DFT results

Ti3In (#225), neutral N_{i} defect, 32-atom simulation cell | BEEF-vdW | D(E) averaged from about 0.4 eV below to about 0.4 eV above E_F 1.278 states/eV per atom | spin polarisation in the vicinity of the Fermi level -10.78 % | maximum spin magnetic moment on a single atom 1.093 Bohr magnetons